| compound | system | theory | remark | change in transition-state energy from the clean surface, with both energies relative to the gas [eV] |
|---|---|---|---|---|
| the reaction CH3OH* → CH3* + OH* on Ru(0001) precovered with 1.3 (EtCp) per nm² | 1.59 nm² cell | optB88-vdW//rev-vdW-DF2 | the same calculation in rev-vdW-DF2 missed its lab check on clean surfaces' barriers; only an estimate, as no saddle converged; the clean surface's cell may differ in width | -0.17 |